MoO2Cl2 adsorbed at the bare (001) face of monoclinic HfO2, not dissociated, surface concentration 0.95E14 cm-2
functional: RPBE-D3//r²SCAN+rVV10
remark: not checked against measurements; partly dissociated, with a bond stretched by over 18%; the surface is metastable, as it has a lower form; at best metastable, as a reacted form is lower in r2SCAN+rVV10; a bond of the surface opens
E_slab+ads − E_slab − E_ads,free: -2.84 eV

AlCl3 adsorbed on amorphous Si3N4 with 4.3 F and 4.3 NH per nm², coverage 0.86 per nm², intact
functional: r²SCAN+rVV10
remark: not checked against measurements; one small patch, and a learned potential made the glass; counts from the monomer, though the vapour can be largely dimers; the surface is metastable, as it has a lower form
E_slab+ads − E_slab − E_ads,free: -1.75 eV